DFT results

Compound, Functional, Remark, Migration barrier of the Ti vacancy (along [1-210]) [eV], Migration barrier of the Ti self-interstitial (along [1-210]) [eV], Migration barrier of the Ti self-interstitial (along [10-1-2]) [eV]
"self-diffusion along the symmetric tilt grain boundary of hcp Ti (boundary plane (10-11), tilt axis [1-210])", r²SCAN, this method missed its lab check, 0.27, 0.25, 0.71